According to transition-state theory with Eckart tunneling on CCSD(T)//ωB97X-D3(BJ), the reaction of BCl3 with PH3 to form BCl2PH2 and HCl in the gas phase (remark: the same calculation in ωB97M-V missed its lab check on rates) has a log10 of the rate constant in cm³ molecule⁻¹ s⁻¹ (100 °C, high-pressure limit) of -32.3, a log10 of the rate constant in cm³ molecule⁻¹ s⁻¹ (200 °C, high-pressure limit) of -28.2, a log10 of the rate constant in cm³ molecule⁻¹ s⁻¹ (300 °C, high-pressure limit) of -25.4 and a log10 of the rate constant in cm³ molecule⁻¹ s⁻¹ (400 °C, high-pressure limit) of -23.4.
At the HISS level, the Vac_Zr–Vac_O pair in HfO4Zr in #7 (O site, 1 Hf + 2 Zr neighbours at a mean 2.11 Å, net moment 1 μB at charge -1 and 0 μB at charge -2) (remark: one charge is never the lowest (negative U); the host also self-traps holes; such barriers missed their lab check, and real ones can be far lower) shows a Marcus capture barrier (hole capture at charge -2) of 0.02 eV.
At the PBEsol on r2SCAN geometries level, the recoil ejection of Cl from the surface of aminated monoclinic HfO2(001), with 3.8 bridging NH2 and 3.8 bridging OH per nm², then modified (added HCl: 0.9 per nm²) (kick along the outward normal to the Cl atom, which has 1 Cl-Hf bond to the surface and lies 0.25 Å below the highest atom, 1.06 nm² cell at 0 K) (remark: not checked against measurements) shows a frozen-atom removal energy (to take neutral Cl far away with every atom frozen) of 5.64 eV.
At the RPBE//rev-vdW-DF2 level, the reaction Mo(CH2CHCH2)Cp(CO)2* → MoCp(CO)2* + CH2CHCH2* on Mo(111) (remark: the barrier may be far too high, as the path may not begin at the reactant's lowest pose) shows an activation barrier from the adsorbed reactant of 1.05 eV.
According to ωB97M-V//ωB97X-D3(BJ), the post-reaction complex of the ligand exchange SnCl2 + AlI3 → SnClI + AlClI2 in the gas phase (spin singlet) (remark: not checked against measurements) has an enthalpy at 298 K relative to the separated reactants of -148.5 kJ/mol.
According to r2SCAN+rVV10, a bilayer of α-In2Se3-type Ga2Te3 (fourfold side down) on α-In2Se3-type Ga2Te3 (fourfold side up) with its upper layer shifted 1/6 of the cell's long diagonal from AcBbA AcCbA stacking (sites lettered from the bottom, anions in capitals, AcBbA BaAcB is at 1/3) (remark: not checked against measurements; a layer's own planes slip at some shifts, so it may keep its form only by symmetry) has an energy relative to AcBbA BaAcB stacking of 14.09 meV per unit cell and an interlayer spacing between the facing atomic planes of 3.614 Å.
At the transition-state theory on r2SCAN+rVV10 with RPBE's prefactor level, a single Al adatom at a close-packed step of fcc Co(100) (remark: this method missed its lab check on barriers; the program warned about an electronic state) shows a rate per path of hopping on the terrace (25 °C) of 16000 s⁻¹, a rate per path of hopping on the terrace (100 °C) of 820000 s⁻¹, a rate per path of hopping on the terrace (250 °C) of 7.3e+07 s⁻¹ and a rate per path of hopping on the terrace (400 °C) of 8.9e+08 s⁻¹.
According to r2SCAN+rVV10, a surface O atom (bonded to 3 Zn, and to B of the adsorbate; 0.1 Å above the adsorbate-free surface's top heavy atom) beside reacted BCl3 (split into BCl2 (on O and Zn) and Cl (on Zn)) on bare wurtzite ZnO(10-10) (coverage 0.75 per nm²) (remark: other products may be lower) has a shortest bond length O-Zn of 2.13 Å, a longest bond length O-Zn of 2.22 Å and a bond length O-B (to the adsorbate) of 1.33 Å.